DFT results

diamond cubic silicon (space group Fd3̄m), vacancy-S pair (Va(Si)–S(Si)), charge +1, spin 1/2, about Cs symmetry, nucleus: Si with 3 Si at 2.34 Å, with the most spin / PBEsol on HSE06 geometries / Voronoi atomic spin population ρ 0.389 electrons